Computed values

RPBE//r2SCAN+rVV10 predicts that the etch step (*CH2)(*O)2SiF + H2O(g) → (*O)2SiF(OH) + *CH3 (H2O breaking the Si-C back bond; CH2 in place of one of the site's O neighbours) on hydroxylated α-cristobalite SiO2(101) surface with a single-silanol density of 4.9 OH/nm² (lateral cell area of 1.63 nm²) (remark: r2SCAN+rVV10 missed its lab check on barriers) has an activation barrier (from the adsorbed state) of 2.83 eV, a transition-state energy (relative to the separated reactants) of 2.54 eV and a reverse barrier of 1.80 eV.
RPBE//r2SCAN+rVV10 gives the reaction MoF6 → MoF5* + F* (dissociative adsorption) on Rh(111) surface, no adsorbates or surface termination groups (0.99 nm² slab cell) (remark: r2SCAN+rVV10 missed its lab check on barriers; its electronic state is in doubt; r2SCAN+rVV10's magnetism here may be an artefact) an activation barrier (from the adsorbed state) of 1.14 eV, a transition-state energy (relative to the separated reactants) of 1.18 eV, a reverse barrier of 0.08 eV and an overall barrier (largest rise from any state to a later one) of 1.18 eV.
HSE06-D3(BJ)//r2SCAN+rVV10 predicts that the reaction CH3* + H* → CH4(g) (recombinative desorption) at two top atoms that surface each other across a trough (Ge-CH3 and Ge-H) on otherwise H-covered Si(110) (1.25 nm² cell) (remark: r2SCAN+rVV10 missed its lab check on barriers; a state with two lone dangling bonds may have a lower, spin-polarized form) has an activation barrier (from the start of the path) of 2.48 eV and a reverse barrier (from the adsorbed products) of 1.21 eV.
RPBE//r2SCAN+rVV10 predicts that the reaction Mg(C5H5)2(g) → MgC5H5* + C5H5* (dissociative adsorption; MgC5H5 goes to the Ga atom and C5H5 to the As atom) at two top atoms that surface each other across a trough (bare Ga and bare As) on clean GaAs(110) (1.35 nm² cell) (remark: r2SCAN+rVV10 missed its lab check on barriers; a lower path may exist) has an activation barrier (from an intermediate) of 2.03 eV, a transition-state energy (relative to the separated reactants) of 2.45 eV, a reverse barrier of 0.46 eV and an overall barrier (largest rise from any state to a later one) of 2.45 eV.
r2SCAN+rVV10 predicts that the etch step (*Si)2(*SiCl)Si• + CCl4(g) → (*Si)2(*SiCl)SiCl + CCl3(g) (the dangling bond taking Cl from CCl4) on Si(100)-(2×1), with one Cl on each dimer atom (1.18 nm² cell) (remark: this method missed its lab check on barriers; no saddle was found; semilocal DFT tends to lower or remove radicals' barriers) has an activation barrier (from the start of the path) of 0.00 eV and an overall barrier (largest rise from any state to a later one, desorption included) of 0.25 eV.
r2SCAN+rVV10 predicts that the reaction Hf(MeCp)2Me2 → Hf(MeCp)2Me* + Me* (Hf(MeCp)2Me2 = dimethylbis(methylcyclopentadienyl)hafnium) on a-Al2O3 with an OH site density of 7.2 sites/nm² (lateral cell area: 2.22 nm²) (remark: this method missed its lab check on barriers; a lower path may exist; includes a surface proton's move; one patch of a glass that a learned potential made; the slab has a lower form) has an activation barrier (from the adsorbed state) of 1.02 eV.
r2SCAN+rVV10 predicts that the reaction [C2H5O]* + Ru(PhEt)(Et-chd) → [C2H5O]Ru(PhEt)* + Et-chd (Ru(PhEt)(Et-chd) = (1-ethyl-1,4-cyclohexadiene)(ethylbenzene)ruthenium) at a full inhibitor layer of ethanol (bound by EtOH → C2H5O* + ½ H2; 6.7 per nm²) on bare TiN(100) slab (lateral cell area: 1.78 nm²) (remark: not checked against measurements; from a constrained structure, not a true saddle; its electronic state is in doubt) has an activation barrier (from the adsorbed state) of 5.89 eV.
HSE06-D3(BJ)//r2SCAN+rVV10 gives the etch step (*Ge)2(*GeH)GeH + CF2(g) → (*Ge)(*GeH)GeH-CF2-*Ge (CF2 inserting into the Ge-Ge back bond) on (2×1) Ge(100) with one hydrogen atom chemisorbed on each atom of the surface dimers (periodic slab with a lateral area of 1.28 nm²) (remark: r2SCAN+rVV10 missed its lab check on barriers) an activation barrier (from the adsorbed state) of 0.60 eV, a transition-state energy (relative to the separated reactants) of 0.42 eV, a reverse barrier of 1.82 eV and an overall barrier (largest rise from any state to a later one) of 0.60 eV.
ωB97M-V//r2SCAN+rVV10 predicts that the etch step SOCl2(g) → Cl (on 1 Ti) + SOCl (on 1 O and 1 Ti) (SOCl2 breaking its S-Cl bond) on uncovered (110) surface of TiO2 in the rutile structure (lateral cell area of 1.15 nm²) (remark: not checked against measurements; sensitive to the slab's thickness) has an activation barrier (from the adsorbed state) of 0.50 eV, a transition-state energy (relative to the separated reactants) of -0.60 eV, a reverse barrier of 1.74 eV and an overall barrier (largest rise from any state to a later one) of 0.50 eV.
r2SCAN+rVV10 gives the reaction Cl* + H* → HCl(g) (recombinative desorption) at the two atoms of one dimer (Si-Cl and Si-H) on otherwise clean silicon (001)-2×1 surface with one phosphorus atom just beneath the site (2.36 nm² slab cell) (remark: this method missed its lab check on barriers; no saddle was found) an activation barrier of 2.98 eV.
ωB97M-V//r2SCAN+rVV10 predicts that the reaction N-H* + Mo(NtBu)2(NMe2)2 → N-Mo(NtBu)2(NMe2)* + HNMe2 (Mo(NtBu)2(NMe2)2 = bis(tert-butylimido)bis(dimethylamido)molybdenum) at a full inhibitor layer of butanal (bound by butanal → C4H8O*; 0.9 per nm²) on a-Si3N4 with 4.3 NH2/nm² and 4.3 NH/nm² (lateral cell area: 1.16 nm²) (remark: not checked against measurements; crowded by its periodic images; its edge-sharing tetrahedra may be unusually reactive; one patch of a glass that a learned potential made; the slab has a lower form) has an activation barrier (from the adsorbed state) of 1.03 eV.
RPBE//r2SCAN+rVV10 predicts that the reaction C2H2(g) → C2H2* (addition to dangling bonds; one C atom bonds to the bare site) at a bare C atom on otherwise H-covered 4H-SiC(000-1) (a neighbouring C bears H, 0.98 nm² cell) (remark: r2SCAN+rVV10 missed its lab check on barriers) has an activation barrier (from the adsorbed state) of 0.42 eV, a transition-state energy (relative to the separated reactants) of 0.43 eV and a reverse barrier of 1.13 eV.
ωB97M-V//r2SCAN+rVV10 gives the reaction Ru(tmm)(CO)2* + H2 → Ru(tmm)(CO)(H2)* + CO on AlN(0001), with NH2 on three in four of the top Al atoms and NH3 on the rest, carrying the product of Ru(tmm)(CO)3 → Ru(tmm)(CO)2* + CO (lateral cell area: 1.00 nm²) (remark: not checked against measurements; the adsorbed and transition states count from slightly different forms of the surface; the polar slab has an unscreened field; the precursor's own reaction is doubtful; the reference surface relaxed to a lower form) an activation barrier (from the adsorbed state) of 2.24 eV.
HSE06-D3(BJ)//r2SCAN+rVV10 predicts that the reaction MoCp2H2 → MoH(C5H5)2* + H* (MoCp2H2 = bis(cyclopentadienyl)dihydridomolybdenum) on model native oxide of Mo: a-MoO3, 4.1 OH nm⁻² (lateral cell area: 1.46 nm²) (remark: r2SCAN+rVV10 missed its lab check on barriers; one patch of a glass that a learned potential made; the path was followed in a higher electronic state) has an activation barrier (from the adsorbed state) of 1.62 eV and a transition-state energy (relative to the separated reactants) of -0.80 eV.
RPBE//r2SCAN+rVV10 predicts that the etch step *AuCl + *Cl → AuCl2(g) (the Au is an adatom, and takes Cl from the terrace) on Au(111) with 0.9 Cl per nm² on its terrace (1.16 nm² cell) (remark: not checked against measurements; the saddle may be that of another motion) has an activation barrier of 0.06 eV and a reverse barrier (from the adsorbed products) of 0.80 eV.
r2SCAN+rVV10 predicts that the reaction Hf(OiPr)4 → Hf(OiPr)3* + OiPr* (with further changes of bonds; Hf(OiPr)4 = tetraisopropoxohafnium) on Cu2O(100) with 5.6 bridging OH per nm² (a model of copper's native oxide) (1.43 nm² cell) (remark: this method missed its lab check on barriers; a lower path may exist; crowded by its periodic images; includes a rearrangement of the surface) has an activation barrier (from the adsorbed state) of 1.08 eV.
r2SCAN+rVV10 predicts that the reaction Si-C + NH3 → Si-NH2 + H-C of one molecule with one Si-C bond in hydrogen-free silicon oxycarbide glass with 9 atomic percent carbon (simulated as Si42C10O64) (at one 1.96 Å bond picked for a low product, with the attacked Si bonded to 3 O and 1 C, and the leaving C to 4 Si at angles of 105°, 106° and 127° to the bond) (remark: barely checked against measurements; the glass is a bond-switching model; other bonds change too; probably about 0.2 eV too low, to judge by coupled cluster on molecules; the highest of 3 saddles; includes the molecule's move from another atom, where it may react more easily; a higher saddle may lie on the way) has an activation barrier (from the molecule's lowest state beside the bond) of 2.20 eV.
RPBE//r2SCAN+rVV10 predicts that the reaction Sn (second layer) + Si (top layer) → Sn (top layer) + Si (second layer) (direct exchange between the top two layers; the two bonded atoms swap places directly, with no adatom or vacancy to help) on Si(001)-(2×1):Cl at an in-plane strain of +1.5% (2.44 nm² slab cell) (remark: not checked against measurements) has an activation barrier of 3.06 eV and a reverse barrier of 3.08 eV.
RPBE//r2SCAN+rVV10 predicts that the reaction HfCl4 → HfCl3* + Cl* (dissociative adsorption) on bare hexagonal La2O3(0001) (1.20 nm² slab cell) (remark: r2SCAN+rVV10 missed its lab check on barriers; a lower path may exist; the saddle may be that of another motion) has an activation barrier (from the adsorbed state) of 0.32 eV, a transition-state energy (relative to the separated reactants) of -0.65 eV and a reverse barrier of 0.04 eV.